First-principles data

HSE06-D3(BJ) predicts that the band of the Si-O stretch of O bonded to Hf and Si (mixed with the Hf-O stretch of O bonded to Hf and Si; one mode per cell) at the reacting site after the step O-H* + HfI4 → O-HfI3* + HI on (101)-oriented alpha-cristobalite SiO2 with 4.9 Q3 Si-OH surface sites per nm² (1.6 nm² supercell) (remark: the product may have lower forms) has a mean length of the stretching bonds of 1.619 Å.